compound & symmetry & functional & result \\
\hline
La$_{2}$Pt$_{3}$Ge$_{4}$Si & P$\bar{4}$m2, tetragonal & r2SCAN & La 5d PDOS at E$_{F}$ (states/eV/La atom) 0.41; La 4f PDOS at E$_{F}$ (states/eV/La atom) 0.096; Pt 5d PDOS at E$_{F}$ (states/eV/Pt atom) 0.23; Ge 4s PDOS at E$_{F}$ (states/eV/Ge atom) 0.060; Ge 4p PDOS at E$_{F}$ (states/eV/Ge atom) 0.28; Si 3p PDOS at E$_{F}$ (states/eV/Si atom) 0.13 \\
AmTiO$_{3}$Cl & C2/m, monoclinic & r2SCAN & average Am Bader charge 2.10 e; average Ti Bader charge 2.34 e; average O Bader charge -1.23 e; average Cl Bader charge -0.74 e \\
Sr2Pb2HoCu3O8 & P4/mmm & r2SCAN+U & average Sr Bader charge 1.62 e; average Pb Bader charge 1.17 e; average Ho Bader charge 2.20 e; average Cu Bader charge 0.91 e; average O Bader charge -1.31 e \\
Pd-Cu-Sn compound Pd$_{6}$CuSn$_{2}$ & P4$_{2}$/mnm, tetragonal & r2SCAN & density of states at the Fermi energy 0.39 per eV per atom \\
Ca-Zn-Al compound Ca$_{2}$ZnAl & Amm2, orthorhombic & r2SCAN & unscreened Drude plasma frequency ħω_p 3.86 eV; minimum unscreened ħω_p over polarizations 2.54 eV; position of the lowest plasmon resonance 11.14 eV; plasmonic quality factor −ε$_{1}$/ε$_{2}$ at 633 nm 0.81; opaque-surface solar absorptance α$_{sol}$ 35 %; T$_{vis}$ of a 10 nm film 38 % \\
La$_{6}$CP$_{2}$S$_{3}$ & C2/m, monoclinic & r2SCAN+rVV10 & interband part of Im ε(ω) at a photon energy of 3 eV 5.1; interband part of Im ε(ω) at a photon energy of 5 eV 7.3 \\
AuNb2S4 & P3m1 & r2SCAN+rVV10 & interband part of Im ε(ω) at a photon energy of 3 eV 14; interband part of Im ε(ω) at a photon energy of 5 eV 13 \\
Y-Ru-Au compound Y$_{2}$RuAu & Fm$\bar{3}$m, cubic & r2SCAN & ΔE$_{f}$ -0.60 eV/atom \\